Calculated properties

Q: What does harmonic transition-state theory on rev-vdW-DF2 give for the elementary step SiH2Cl2* → SiHCl2* + H* on RuSi(110) (CsCl structure, Ru/Si termination) precovered with 7.2 Cl nm⁻² (slab area 0.97 × 10⁻¹⁴ cm² per cell) (remark: this method missed its lab check on clean surfaces' barriers; the surface itself rearranges)?
A: The log₁₀ of the reaction probability per gas-surface collision at 300 °C, without blocking by the layer is -2.3.

Q: What does r²SCAN give for Ga1 Sb1 (space group No. 216) ((110)[001] shear loading, all other σij = 0)?
A: The τ_true(γ = 1.4%) is 0.61 GPa, the τ_true(γ = 3.5%) is 1.52 GPa, the τ_true(γ = 7%) is 3.01 GPa, the τ_true(γ = 10.5%) is 4.46 GPa, the τ_true(γ = 14%) is 5.74 GPa and the τ_true(γ = 17.5%) is 6.91 GPa.

Q: What does ωB97X-D3(BJ) give for the gas-phase silylation MoCp2Cl2 + SiH4 → Mo(SiH3)CpCl2 + CpH?
A: The entropy change from separated reactants to the triplet-path TS at 298 K and 1 bar is -131.4 J/(mol K) and the ΔE_ZPE (triplet TS minus separated reactants) is -4.1 kJ mol⁻¹.

Task: estimate the RPBE//rev-vdW-DF2 result for AlI4 at Al-terminated ZrAl3(110) (D0₂₃ phase) (remark: the same calculation in rev-vdW-DF2 missed its lab check; some starts fell apart, so it may be short-lived).
Answer: formation energy w.r.t. Al(s) + HI(g) + H2(g) -4.70 eV

Q: What does r²SCAN give for the metal atom (of those within 4 Å) whose 1s level changes most at an O vacancy (charge +2) in amorphous indium gallium zinc oxide with an atomic ratio of In:Ga:Zn = 4:1:1 (remark: such values missed their lab check; a learned potential made the glass; some sites include a lasting rearrangement of the glass)?
A: The magnitude of the ⁶⁷Zn quadrupole coupling constant C_Q, averaged over 7 sites where the metal is Zn is 32.5 MHz, the smallest absolute ⁶⁷Zn quadrupole coupling constant C_Q among 7 sites occupied by Zn is 17.2 MHz, the max abs(C_Q) of ⁶⁷Zn over 7 sites where the atom is Zn is 52.3 MHz and the 1σ variation over 7 Zn sites in the unsigned ⁶⁷Zn NMR quadrupolar coupling C_Q is 14.0 MHz.

Q: What does r²SCAN give for an In atom (bonded to 5 O; 3.78 Å from the defect) at an O vacancy holding one H (charge +1; as H on metal; the missing O was bonded to 1 In, 1 Ga and 1 Zn; nearest metals Ga at 1.8 Å, Zn at 2.0 Å, In at 2.2 Å, In at 3.3 Å and In at 3.7 Å) in amorphous indium gallium zinc oxide with an atomic ratio of In:Ga:Zn = 10:1:1 (remark: not checked against measurements; a learned potential made the glass; the structure isn't a minimum in HSE06; without the cell's charged background, about 0.2 eV higher per unit of positive charge; with the core hole its sign may differ)?
A: The initial-state In 1s core-level binding energy shift relative to the In average in the defect-free film is 0.42 eV and the initial-state In 1s core-level binding energy shift relative to the same atom in the defect-free structure is 0.03 eV.

Task: estimate the rev-vdW-DF2 result for Rh(CH2CHCH2)* on Rh(100) (remark: this method missed its lab check).
Answer: formation energy w.r.t. Rh(s) + CH4(g) + H2(g) 2.42 eV

Q: What does r2SCAN+rVV10 give for an MFM capacitor at V = 0 (film: Pca21 Hf0.5Zr0.5O2 (001), both electrodes: Mo (110)) (8 cation planes thick, ordered alloy, bcc Mo strained to fit the film, abrupt single-domain model, polarization counted from cubic fluorite, with Zr in place of all the outermost cations at its top interface, polarized toward the top interface, at the interface that the polarization points away from) (remark: not checked against measurements)?
A: The surface density of contacts between the film's Zr and the electrode's Mo is 13.9 per nm², the minimum distance between Zr in the film and Mo in the electrode is 2.95 Å and the avg. contact length, film Zr to electrode Mo is 3.43 Å.